Calculated properties

Formula & Case & Theory & Remark & Energy of the parent bulk crystal relative to the bulk monoclinic (P21/c) phase [meV per cation] \\
\hline
substrate-free Hf0.5Zr0.5O2 film with a thickness of 7 cation layers, cut parallel to the (001) plane of the polar Pca21 crystal & polar axis along c, alternating Hf and Zr planes, clean surfaces labeled by the as-cut polarization & PBEsol on r2SCAN+rVV10 geometries & not checked against measurements & 55.8 \\
a free-standing (010) film of 6 cation layers cut from non-polar orthorhombic (Pbcn) ZrO2 & indexed on a 5.0 × 5.6 × 5.2 Å cell, bare & r2SCAN+rVV10 & not checked against measurements & 142.5 \\
substrate-free HfO2 film with a thickness of 8 cation layers, cut parallel to the (101) plane of the polar Pca21 crystal & polar axis [001], HF-covered surfaces (3 HF/36 Å² each) & LDA on r2SCAN+rVV10 geometries & not checked against measurements & 48.6 \\